Simulation summary

[derived from AFQMC on cohesion (with the RPA's size correction)] monoclinic BaBiO3 (C2/m): correlation contribution to the cohesive energy = 2.51 eV per atom
[derived from AFQMC on cohesion (with the RPA's size correction)] MoAgAsS (Pmn2₁, No. 31): correlation contribution to the cohesive energy = 3.53 eV per atom
[derived from AFQMC on cohesion (with the RPA's size correction)] Ca5ZnO6 (C2/m): correlation contribution to the cohesive energy = 1.77 eV per atom
[derived from AFQMC on cohesion (with the RPA's size correction)] AgGaO₂ (I-42d, No. 122): correlation contribution to the cohesive energy = 1.81 eV per atom
[derived from AFQMC on cohesion (with the RPA's size correction)] MgMo2O7 (R-3): correlation contribution to the cohesive energy = 2.96 eV per atom
[derived from AFQMC on cohesion (with the RPA's size correction)] InGaAs2 (I-42d): correlation contribution to the cohesive energy = 1.61 eV per atom
[derived from AFQMC on cohesion (with the RPA's size correction)] TlAg₂AsS₄ (I-42m, No. 121): correlation contribution to the cohesive energy = 1.74 eV per atom
[derived from AFQMC on cohesion (with the RPA's size correction)] TlCu3ZnS3 (Pmm2): correlation contribution to the cohesive energy = 1.76 eV per atom
[derived from AFQMC on cohesion (with the RPA's size correction)] TlAgMoS4 (I-4): correlation contribution to the cohesive energy = 2.55 eV per atom
[derived from AFQMC on cohesion (with the RPA's size correction)] Cu₂ZnSiSeS₃ (Cm, No. 8): correlation contribution to the cohesive energy = 1.71 eV per atom
[derived from AFQMC on cohesion (with the RPA's size correction)] RaBiO₃ (R-3, No. 148): correlation contribution to the cohesive energy = 2.53 eV per atom